Formula, Space group, Functional, Result
Hf2TiZn, #123, r2SCAN meta-GGA, colour parameter L* 75; CIE a* 1; b* (CIELAB color) -1; chroma in the CIE L*a*b* colour space 2
Li2SbSe3, #12, r2SCAN meta-GGA, Sb 5s PDOS per atom integrated over occupied states 1.7; occupied Sb 5s band center relative to the Fermi level -9.04 eV; Sb 5p PDOS per atom integrated over occupied states 2.5; Se 4p PDOS per atom integrated over occupied states 4.8; occupied Se 4p band center relative to the Fermi level -2.40 eV